First-principles data

PBE gives the (010) facet of YKC<sub>4</sub> (C2/m) (9.7 Å thick film) an ionization potential (IP) of 5.48 eV. PBE gives a neutral C-on-N antisite (next to 5 Ta) in Ta5NbC3N3 (Imm2) (36-atom cell) a density of states within about 0.4 eV of the Fermi energy of 0.347 states/eV per atom. PW91 gives osmium(IV) oxide (P4<sub>2</sub>/mnm) a formation energy from the elements of -1.00 eV atom⁻¹. Experimentally, OsO2 (P42/mnm) has a formation enthalpy of -70.4 kcal/mol (298 K). rev-vdW-DF2 gives a 2D sheet of carborundum (P-6m2) (2 ML) (remark: doubtful) an EA of 3.38 eV. Experiment gives SiC (4H, P63mc) an electron affinity of 3.6 eV (300 K).